LAK with a full core hole on r2SCAN geometries gives an O atom (neighbours In at 2.11 Å (which has 5 O), In at 2.13 Å (6 O), In at 2.16 Å (6 O), In at 2.44 Å (5 O)) in amorphous form of In2O3 (defect-free, quenched sample 4, 1 eV broadening, energy scale calibrated to ZnO's measured peak) (remark: such values missed their lab check; a learned potential made the glass) an O K-edge onset energy (σ = 0.25 Mb) of 531.56 eV, a normalized first moment of the O K-edge XAS spectrum over 528–548 eV of 538.36 eV, an O K-edge XANES peak energy (peak 1 of 2) of 533.4 eV and an absorption peak position E_peak at the O K edge (peak 2 of 2) of 540.3 eV. r2SCAN with spin–orbit coupling + Boltzmann transport with a constant mean free path gives Ni2La3B2N3 (I4/mmm) (r2SCAN structure) (remark: the same calculation in r2SCAN missed its lab check; so anisotropic that a polycrystal's value can lie far from the mean) a weak-field ordinary Hall coefficient at 295 K with the magnetic field along the a axis of -4.24 ×10⁻¹⁰ m³/C, a low-field ordinary R_H (295 K, H ∥ c) of -1.39 ×10⁻¹⁰ m³/C and an ordinary Hall coefficient R_0 in the weak-field limit at 295 K, averaged over directions (negative for electron-like carriers) of -3.29 ×10⁻¹⁰ m³/C. HSE06 on r2SCAN geometries gives P on Ge's site at the 90° Shockley partial in Ge (Fd-3m) (Burgers vector 1/6⟨112⟩, line along ⟨110⟩, glide plane (111), core structure: glide set, with the double-period reconstruction, one defect per 16.1 Å of line) (remark: the same calculation in r2SCAN missed its lab check in Si; an electronic state is unsure) a dislocation binding energy of the defect with charge +1, positive if attractive of 0.39 eV. PBEsol gives A15 V3Sb (r2SCAN structure) a ρ₀λ product (constant mean free path approximation) of 26.6 ×10⁻¹⁶ Ω m². optB88-vdW//r2SCAN+rVV10 gives the reaction [C6H6N]* + Hf(MeCp)2Me(OMe) → Me* + [C6H6N]Hf(MeCp)2(OMe) (Hf(MeCp)2Me(OMe) = methoxo(methyl)bis(methylcyclopentadienyl)hafnium) at a full inhibitor layer of aniline (bound by aniline → C6H6N* + ½ H2; 5.4 per nm²) on bare Cu(111) (1.48 nm² cell) (remark: not checked against measurements; a surface atom is drawn up, over an unknown barrier; an inhibitor lifts off the surface, over an unknown barrier; from a constrained structure, not a true saddle; its electronic state is in doubt) a TS energy relative to separated reactants of 1.62 eV and a barrier height measured from the adsorbed state of 2.44 eV. rev-vdW-DF2 predicts that c-C5H6/Al3Sc(111) (Al/Sc-terminated) (remark: this method missed its lab check) has a chemisorption or physisorption energy (negative if bound) of -1.23 eV and a formation energy relative to CH4(g) and H2(g) of 4.77 eV. HISS gives Hf(Si)-V(O) in alpha-quartz silica (P3_221) (net spin 0 μB at charge +2 and 1 μB at charge +1, in a metastable form at charge +2) (remark: one charge is never the lowest (negative U); one vibration describes it poorly; such values missed their lab check) a S_HR in charge state +2, from the geometry of charge state +1 of 88, an effective harmonic phonon energy of the q = +2 potential energy curve in the +2/+1 configuration coordinate diagram of 43 meV, a S_HR in charge state +1, from the geometry of charge state +2 of 68, an effective harmonic phonon energy of the q = +1 potential energy curve in the +2/+1 configuration coordinate diagram of 25 meV and a 0 K emission peak width (FWHM) for capture of a CBM electron by the +2 charge state of 0.49 eV. r2SCAN gives N_O in amorphous In-Ga-Zn-O (In:Ga:Zn = 2:1:1) (at an O site originally bonded to In at 2.10 Å, In at 2.17 Å, In at 2.19 Å, In at 2.38 Å) (remark: a learned potential made the glass; not checked against measurements, and a related check on crystals missed; a single hole may be bound too weakly; one site in one model; includes a lasting rearrangement of the glass) a correlation energy U of 0.12 eV. optB88-vdW//rev-vdW-DF2 gives CH2CH(CH2)OH on the (111) surface of iridium (remark: the same calculation in rev-vdW-DF2 missed its lab check) a formation energy taking CH4(g), H2O(g) and H2(g) as reference states of 1.74 eV. PBE0-D3(BJ)//ωB97X-D3(BJ) predicts that an intermediate of the gas-phase ligand exchange ScCp3 + Al(CH3)3 → Sc(CH3)Cp2 + Al(CH3)2Cp (singlet, with both the old and the new bonds) (remark: not checked against measurements) has a ΔH(298 K) relative to separated reactants of -45.7 kJ mol⁻¹. HSE06 gives N(O)-V(O) in cubic yttrium oxide (in its lowest form at each charge) (remark: the supercell may bias an open shell's anisotropy; not checked against measurements) a ΔE^f (q = 0, hydrostatic, ΔV/V_0 = -1.5%) of 49 meV, a ΔE^f (q = 0, hydrostatic, ΔV/V_0 = +1.5%) of -54 meV, a formation energy shift for q = 0 under -2% in-plane biaxial strain on (001), energetically preferred orientation of 28 meV, a formation energy shift for q = 0 under +2% in-plane biaxial strain on (001), energetically preferred orientation of -102 meV, a formation enthalpy change of the defect in charge state 0 with uniaxial loading along [110] to -1% strain, preferred orientation of -7 meV and a formation enthalpy change of the defect in charge state 0 with uniaxial loading along [110] to +1% strain, preferred orientation of -36 meV. optB88-vdW//rev-vdW-DF2 gives CCHCHC* → CHCHC* + C* on Mo(321) (remark: the same calculation in rev-vdW-DF2 missed its lab check) a transition-state energy relative to the adsorbed reactant of 0.83 eV. PBEsol gives interstitial F in a stack of a-SiO2 between Ru(0001) electrodes, O-enriched by 1.1 per nm² (1.7 Å from the electrode's outer plane at interface 1, 10.5×10¹³ per cm²) (remark: one site in one model; only its sign was checked against measurements) an electron barrier shift (positive for an increase in effective work function) of 0.08 eV. r2SCAN+rVV10 gives one Ru atom on free-standing monolayer 1T-SnS2 with two S vacancies, one in each face and as close as they can be (at the transition state for passing through) a distance from the sheet's mid-plane of 0.35 angstrom, an atoms-in-molecules (AIM) charge on Ru of 0.07 e, a Ru magnetic moment (Hirshfeld) of 0.19 μB, a total spin moment of the cell of 0 μB, a minimum Ru–S distance of 2.23 angstrom and a minimum Ru–Sn distance of 2.45 angstrom. LDA gives a coherent rutile TiO2/GeO2 multilayer with periodic (100) stacking (1 and 3 cation planes in turn, stress-free, space group P2/m, the ideal rutile cell's axes) (remark: the same calculation in PBEsol on the r2SCAN+rVV10 structure missed its lab check) an ion-clamped dielectric constant in the a direction of 4.81, an electronic dielectric constant ε_∞ along b of 4.82 and a high-frequency dielectric constant along c of 5.63. CCSD(T)//ωB97X-D3(BJ) gives the gas-phase reaction HfCl4 + SiH(NH2)3 → HfHCl3 + SiCl(NH2)3 (second reactant: a molecular model of a hydride on nitride; surface modeled: silicon nitride) (remark: not checked against measurements; the saddle lies below the separated products; another of the model's groups binds in the highest saddle, which may lie too low; a lower saddle may exist; its basis overbinds saddles with such heavy atoms, so the barrier is probably too low) an activation enthalpy ΔH‡ at 298 K for the singlet pathway from isolated reactants of -1.0 kJ mol⁻¹.